Computed values

- the second transition state in the aqueous cleavage of the Si-N bond of Si(CH2SiH3)(OH)2-NHSiH3 (a cluster model of SiCN) by F⁻ with NH4⁺, 3 further explicit waters, etchant at 1 mol/L, its parts already together, associative path; at this point: H transfer: ωB97M-V/SMD//B3LYP-D4 bond order (Wiberg) of the Si–N linkage to the departing fragment 0.51, IAO charge on the central Si atom 1.76 e, IAO-derived partial atomic charge on the N being displaced -1.06 e
- the third intermediate in the aqueous cleavage of the Si-N bond of Si(NH2)2(OH)-NHSiH3 (a cluster model of silicon nitride) by acid hydrolysis with H3O⁺, 6 further explicit waters, etchant at 1 mol/L, associative path; at this point: adduct: ωB97M-V/SMD//B3LYP-D4 bond order (Wiberg) of the Si–N linkage to the departing fragment 0.78, IAO charge on the central Si atom 1.78 e, IAO-derived partial atomic charge on the N being displaced -1.18 e